When the reactant complex of the gas-phase abstraction Rh(MeCp)(chd) + Br → Rh(cyclo[C(CH2)CHCHCHCH])(chd) + HBr (doublet; chd: 1,3-cyclohexadiene) is calculated with ωB97X-D3(BJ), the ΔS(298 K, 1 bar) relative to separated reactants is -121.6 J/(mol K), the internuclear distance R(Rh–Br) of the additional bond between the two reactant fragments is 2.63 Å, the order of the additional rhodium-bromine bond between the two reacting species from Mayer analysis is 0.66, the Hirshfeld fragment charge (first reactant) is 0.38 e and the excess of spin-up over spin-down electrons on the first reactant's atoms is 0.84.
We ran LC-ωPBE-D3(BJ)/SMD//B3LYP-D4 on the breaking of the In-N bond in a cluster model of InN, InCl₂(H₂O)-NHIn(OH)₂(H₂O), on reaction with OH⁻ in the aqueous phase (hydrolytic pathway, 1 M etchant, 3 added explicit waters) (remark: this method missed its lab check; includes the metal's uptake of water; the metal may hold too few waters; forms with a further bridge, which can be much lower, were left out) and found that its Gibbs free energy of the reactant complex relative to the separated reactants at 25 °C is -46.6 kJ/mol, its free energy change from the separate reactants to the In-N bond-breaking transition state at 25 °C is 13.3 kJ/mol and its G(product complex) − G(separated reactants) at 25 °C is -58.3 kJ/mol.